We ran LDA on monoclinic Sn₂GeCSi₄O₁₆ (C2) (remark: doubtful: it includes the strain energy of another functional's geometry) and found that its energy relative to the composition-weighted average of SnGeSi₂O₈ and SnCSi₂O₈ in their C2 forms is 1.433 meV/atom.